Computed values

crystal	symmetry	theory	remark	magnetic moment per atom [μ_B/atom]
monoclinic Rb3Y2CrO6	C2/m, monoclinic	DFT-r2SCAN	the magnetic order is undecided	0.25
orthorhombic Sc3PS2I2	Immm, orthorhombic	r²SCAN+rVV10	-	0.00
tetragonal BaCu2PdO4	P4/mmm, tetragonal	DFT-r2SCAN	-	0.00
rhombohedral Li4Fe3MoO8	R-3m, rhombohedral	r²SCAN+U	-	0.00
orthorhombic BaBe4O5	Cmcm, orthorhombic	DFT-r2SCAN	-	0.00
CaBiO2Cl	I4mm	r²SCAN+rVV10	-	0.00
Cs2LiAlF6	Fm-3m	r²SCAN0	-	0.00
rhombohedral KSc(CO3)2	R-3, rhombohedral	DFT-HSE06	-	0.00